Crystal & Method & Remark & Result \\
\hline
substitutional Ag–V_Al pair diffusion along the Σ3 (112)[11̄0] symmetric tilt grain boundary in CsCl-type IrAl & DFT-PBEsol & not checked against measurements; a path might leave an antisite behind & migration barrier E_m, [111̄] direction 3.17 eV; lowest activation energy for migration along the boundary minus that in the bulk -0.42 eV; migration barrier in the easiest direction minus the bulk's, plus the segregation energy -0.66 eV \\
HCHO on the Al-terminated (110) surface of D0₂₃ ZrAl₃ & optB88-vdW//rev-vdW-DF2 & the same calculation in rev-vdW-DF2 missed its lab check & adsorption energy (negative values indicate binding) -1.93 eV; formation energy w.r.t. CH₄(g) + H₂O(g) + H₂(g) 0.33 eV \\